DFT results

Task: estimate the DFT-LDA result for the point defect F_O in orthorhombic OsOCl2 (Immm, no. 71) (1/9 substitution) (remark: doubtful).
Answer: density of states within about 0.4 eV of the Fermi energy 0.259 states/eV per atom

Q: What does HISS give for the point defect v_V^{0} (site 2 of 2) in hexagonal V4AuCuC2 (P-6m2, no. 187) (32-atom supercell)?
A: The density of states within about 0.4 eV of the Fermi energy is 0.459 states/eV per atom.

Q: What does DFT (r2SCAN) give for In substituting for Fe in FeRh2S4 (I41/amd) (1 in 4)?
A: The density of states within about 0.4 eV of the Fermi energy is 0.304 states/eV per atom, the spin polarization near EF is -87.43 %, the total magnetization of the cell is 11 Bohr magnetons and the maximum local spin moment is 3.280 Bohr magnetons.

Task: estimate the TASK result for HfNi2B2 (I4/mmm).
Answer: density of states within about 0.4 eV of the Fermi energy 0.483 states/eV per atom

Q: What does DFT (r2SCAN) give for the point defect Mg_i^{0} in hexagonal Mg7Ga4 (P-6m2, no. 187) (33-atom supercell)?
A: The density of states within about 0.4 eV of the Fermi energy is 0.296 states/eV per atom.

Task: estimate the hybrid DFT (HSE06) result for the point defect H_i^{0} in hexagonal V3AlC2 (P63/mmc, no. 194) (48-atom supercell).
Answer: density of states within about 0.4 eV of the Fermi energy 0.353 states/eV per atom

Task: estimate the DFT-LDA result for a neutral Tl vacancy (6-fold site) in Tl5Te3 (I4/mcm) (32-atom cell).
Answer: density of states within about 0.4 eV of the Fermi energy 0.476 states/eV per atom

Q: What does hybrid DFT (HSE06) give for the point defect Cd_Cu (site 3 of 3) in triclinic Cu2C3S3 (P-1, no. 2) (1/8 substitution) (remark: doubtful: the average over energy may be far from the value at the Fermi level itself, and can even change the other way)?
A: The density of states within about 0.4 eV of the Fermi energy is 0.109 states/eV per atom.

Q: What does DFT (PBEsol) give for W substituting for V (site 1 of 5) in V11Ru (C2/m) (1 in 22)?
A: The density of states within about 0.4 eV of the Fermi energy is 1.262 states/eV per atom.

Task: estimate the DFT (r2SCAN) result for orthorhombic TiRh3In2 (Cmmm, no. 65).
Answer: density of states within about 0.4 eV of the Fermi energy 0.461 states/eV per atom

Q: What does DFT (r2SCAN) give for the point defect V_Cu^{0} (site 2 of 11) in monoclinic Cu11Sb3 (Pm, no. 6) (28-atom supercell)?
A: The density of states within about 0.4 eV of the Fermi energy is 0.260 states/eV per atom.

Q: What does HSEsol give for a sheet of ZrReSe4?
A: The density of states within about 0.4 eV of the Fermi energy is 0.311 states/eV per atom.